First-principles data

Crystal; Space group; Functional; Density of states at the Fermi level [per eV per atom]
GaPd12La3; #123; DFT (r2SCAN); 0.35
Cd2PtCa; #62; DFT (r2SCAN); 0.46
La6As3PS2; #12; r2SCAN+rVV10; 0.31
NiAg2F5; #55; r2SCAN+U; 0.17
Sn2NpS4; #65; r2SCAN+rVV10; 0.078
Ca2Mn2P2N; C2/m; DFT (r2SCAN); 0.19
Ni4Mg5La9; #123; DFT (r2SCAN); 0.84
Ga8PdSc2; #123; DFT (r2SCAN); 0.30